DFT results

RbScW2O8 (rubidium scandium double tungstate) (#164) by DFT (r2SCAN) => net magnetization 0.00 μ_B/atom
rhodium tin boride Rh6Sn4B (#187) by DFT (r2SCAN) => net magnetization 0.00 μ_B/atom
AuCs6O2Cl (#187) by DFT (r2SCAN) => net magnetization 0.00 μ_B/atom
copper nickel chromium sulfide CuNiCr4S8 (#216) by DFT (r2SCAN) => net magnetization 0.65 μ_B/atom
MnNiRuSi (F-43m) by DFT (r2SCAN) => net magnetization 1.24 μ_B/atom
rubidium cobalt palladium fluoride Rb2CoPdF6 (#225) by r2SCAN+U => net magnetization 0.10 μ_B/atom
PbFCl-type barium fluoroiodide by PBE0 => net magnetization 0.00 μ_B/atom
YC6Te2 (#164) by r2SCAN+rVV10 => net magnetization 0.00 μ_B/atom
La3Au3Bi4 intermetallic (#220) by DFT (r2SCAN) => net magnetization 0.00 μ_B/atom
Y2RhTl8 (P4/mmm) by DFT (r2SCAN) => net magnetization 0.00 μ_B/atom
antiperovskite silver sulfide bromide by HSE06+D3 => net magnetization 0.00 μ_B/atom
Cs4Pb5 intermetallic (#79) by DFT (r2SCAN) => net magnetization 0.00 μ_B/atom
m-hafnia by DFT (r2SCAN) => net magnetization 0.00 μ_B/atom
BeFeCl4 (Cmcm) by r2SCAN+rVV10 => net magnetization 0.00 μ_B/atom
potassium vanadium oxide K2V2O5 (#9) by r2SCAN+U => net magnetization 0.22 μ_B/atom
Ba2Si (dibarium silicide) (#62) by DFT-PBE => net magnetization 0.00 μ_B/atom